We ran r²SCAN on HSE06 geometries on the (C_N–Hf_Al) defect complex in aluminum nitride (AlN) (charge -1, spin 1/2, about Cs symmetry, nucleus: Al with 4 N at 1.85 to 1.90 Å, 3.2 Å from the atom with the most spin, mean of 2 alike) (remark: the isotropic part lacks core polarization) and found that its isotropic ²⁷Al HFCC is 22.4 MHz and its axial part b of the aluminum-27 hyperfine interaction (A∥ = A_iso + 2b) is 1.10 MHz.
We ran LAK on r²SCAN geometries on a Ga atom (bonded to 5 O; 3.48 Å from the defect) at an O vacancy (charge +2; the missing O was bonded to 3 Ga; nearest metals Ga at 1.9 Å, Ga at 2.1 Å, Ga at 2.4 Å, Ga at 3.5 Å and Ga at 3.5 Å) in amorphous Ga2O3 (remark: such values missed their lab check; a learned potential made the glass) and found that its ⁷¹Ga C_Q is 15.8 MHz.
We ran harmonic transition-state theory on rev-vdW-DF2 on the decomposition of SiH2I2* to SiHI2* + H* over Co/Si-terminated CoSi(100) in the presence of preadsorbed atomic iodine (5.1 atoms/nm²) (in-plane cell area 1.17 nm²) (remark: this method missed its lab check on clean surfaces' barriers; the layer rearranges into a higher form than its reference, and a lower one may exist; the search may have missed a lower arrangement of the layer; any barrier to entering the layer is left out) and found that its log10(reaction probability per collision from the gas) at 300 °C, site blocking by the layer ignored is -3.6.
When the reaction N-H* + MoO2Cl2 → N-MoO2Cl* + HCl (first ligand exchange) on TaN(0001) (θ phase), NH-terminated with every next-layer N site filled by NH (A = 0.89 nm² per surface cell) is calculated with r²SCAN+rVV10 (remark: its electronic state is in doubt), the ΔZPE of the transition state relative to the separated reactants is -0.15 eV and the ZPE(separated products) − ZPE(separated reactants) is -0.12 eV.